{"formula": "0.25 ML O(hcp)/Ru(0001)-(2×2)", "case": "intact adsorbed AsH3, θ = 0.99 nm⁻²", "xc": "r2SCAN on r2SCAN+rVV10 geometries", "remark": "at best metastable, as a reacted form is lower", "work function Φ of the adsorbate/substrate system [eV]": 4.61}
{"formula": "(2×2) phase of fcc-site O on Ir(111) at 1/4 ML coverage", "case": "intact adsorbed Ti(NMe2)4, θ = 0.98 nm⁻²", "xc": "r2SCAN on r2SCAN+rVV10 geometries", "remark": "partly dissociated, with a bond stretched by over 18%", "work function Φ of the adsorbate/substrate system [eV]": 3.95}